| Crystal | Space group | Method | Result |
|---|---|---|---|
| V4GaSnC2 | P-6m2 | DFT-r2SCAN | DOS at E<sub>F</sub> 0.59 per eV per atom |
| PuPtH6 | R-3m | DFT-r2SCAN | magnetic moment 0.00 μB per atom |